First-principles data

crystal & space group & system & theory & remark & result \\
\hline
MoC & P$\bar{6}$m2 & Cr$_{\mathrm{i}}$ diffusion & r2SCAN & - & Q$_{B}$(Cr, TS) from Bader charge analysis 0.49 e; local magnetic moment on Cr in the transition state 0 μB; defect relaxation volume in the saddle-point configuration 14.2 Å^3; shortest Cr–C separation in the transition-state geometry 2.00 angstrom; shortest Cr–Mo separation in the transition-state geometry 2.15 angstrom \\
Ni$_{3}$Si & Pm$\bar{3}$m & Cr$_{\mathrm{i}}$ diffusion & r2SCAN & - & QTAIM charge of Cr in the ground-state configuration 0.87 e; magnetic moment of Cr in the lowest-energy state 2.80 μB; relaxation volume Ω$_{rel}$ of the lowest-energy state 22.6 Å^3; closest Cr-Ni contact in the lowest-energy structure 2.50 angstrom; closest Cr-Si contact in the lowest-energy structure 2.58 angstrom \\
an extra Cr atom in amorphous Si3N4 & - & charge 0, mean over cells & r2SCAN & a learned potential made the glass & Bader charge of chromium (Cr) at the saddle point of the diffusion hop 1.17 e; total magnetisation at the diffusion saddle point 4 μB; minimum Cr–neighbour separation at the saddle point of the migration path 2.01 angstrom; strain energy of the amorphous host at the migration saddle point 5.07 eV \\
Mo & Im$\bar{3}$m & (100) cleavage through a layer of substitutional Cr on Mo sites, chromium sheet concentration 2.52/nm², equivalent to 1 in every 4 primitive planar cells, neutral supercell, split at an interlayer distance of 1.58 Å and then relaxed, Cr on the exposed face & r2SCAN & r2SCAN probably overstates the clean faces' magnetism & q$_{Bader}$(Cr) 0.30 e; d$_{min}$(Cr-Mo) 2.732 angstrom; signed perpendicular distance Δz of Cr above the outermost atom of the host 0.17 angstrom; magnetic moment on the Cr atom 3.30 μB \\